Calculations on NiOs$_{2}$O$_{6}$ (#150) with r2SCAN yield a mass density of 9.72 g/cc, an E$_{hull}$ (compound itself excluded from the hull) of 6 meV atom⁻¹, a cohesive energy E$_{c}$ of 5.37 eV per atom and a DOS(E$_{F}$) of 0.09 per eV per atom.
Calculations on the (021) surface of ScNiGa2 (Cmcm) (no spin) with r2SCAN yield a work function of 3.93 eV.
Measurements on Fe2B (I4/mcm) find a work function of 3.3 eV. Calculations on the (111) surface of tetragonal Fe2B (I4/mcm) with r2SCAN yield a work function of 4.31 eV.
With the study of a defect (r2SCAN, against HSE06's band edges), we obtain for the Fe interstitial in Ag$_{2}$BeSiS$_{4}$ (#82) a mid-gap defect formation energy in the most favourable chemical-potential limit of 2.99 eV and an energy to form the interstitial from its elemental reservoir at a mid-gap Fermi level of 2.34 eV.